ordered Hf0.5Zr0.5O2 [P21/c] / DFT-PBE (remark: doubtful: it includes the strain energy of another functional's geometry) / energy difference ΔE with respect to the Pmmn phase 3.60 meV/atom
Ta2O5 [Pbam] / DFT-PBE / energy difference ΔE with respect to the Pmmn phase 60.30 meV/atom